First-principles data

YAlCO (space group P6_3mc, no. 186), neutral V_O, 32-atom cell
functional: DFT-HSE06
computed largest spacing between adjacent energy levels near the Fermi level: 1.334 eV
computed occupied-unoccupied gap: 1.334 eV

AgNCO (space group Cmcm), Cr substituting for Ag, 25% Cr
functional: rVV10
remark: doubtful: the moment doesn't fit the electron count, so bands are partly filled on this k-mesh
total magnetic moment per cell: 3.959 μ_B
maximum site-projected spin moment: 3.156 μ_B

InGaZnO4 (space group R3m), Sr substituting for In, 1 in 4
functional: BEEF-vdW
remark: doubtful: it includes the strain energy of another functional's geometry
energy of substitution: -0.5 eV

Co3GaAl2(110) (space group P4/mmm, no. 123), 8.0 Å film
functional: MACE-MPA-0 (machine-learned potential)
γ_surf: 1.9 J/m^2

NaAgF2(100) (space group R-3m, no. 166), 13.6 Å film
functional: DFT-r2SCAN
γ_surf: 0.3 J/m^2

Zr2Ir3PtSi4 (space group P-4m2, no. 115)
functional: HISS
average DOS within approximately ±0.4 eV of the Fermi level: 0.261 states/eV per atom

Ti3Rh3Pt3CuPd2 (space group P-1, no. 2)
functional: r2SCAN+SOC
average volume per atom: 14 A^3/atom

rock-salt BaO (space group Fm-3m)
functional: DFT-r2SCAN
bulk elastic modulus: 76 GPa
observed: bulk modulus = 69 GPa (NaCl type, mean cation polyhedral modulus, equals crystal's by symmetry)

ordered Zr0.2Ti0.8Se2 (space group P-3m1, no. 164), neutral V_Ti (site 1 of 2), 45-atom cell
functional: r2SCAN+D3(BJ)
average DOS within approximately ±0.4 eV of the Fermi level: 0.374 states/eV per atom

MgSnSi2O7 (space group C2), Ge substituting for Si, 1 in 6
functional: revTPSS
remark: doubtful: it includes the strain energy of another functional's geometry
energy of substitution: 3.8 eV

Ba3Sc2NbO9 (space group P-3m1), neutral Ba vacancy (site 1 of 2), 30-atom cell, from the pure elements
functional: r2SCAN+SOC
formation energy E_f: 10.1 eV

Ti5Nb3CN7 (space group Cm), Ta substituting for Nb (site 2 of 2), 1 in 6
functional: DFT-PBEsol
average DOS within approximately ±0.4 eV of the Fermi level: 0.403 states/eV per atom